Computed values

Within rev-vdW-DF2, clean Si-Co-Si trilayer-terminated CoSi2(111) with adsorbed TiF4 (not dissociated, surface concentration 0.91E14 cm-2) is found to have a shortest bond from adsorbate Ti to surface Co of 2.46 Å. Within vdW-DF2, Ti(OMe)4 adsorbed on bare Co(0001) (not dissociated, surface concentration 0.68E14 cm-2) is found to have a shortest bond from adsorbate Ti to surface Co of 2.43 Å.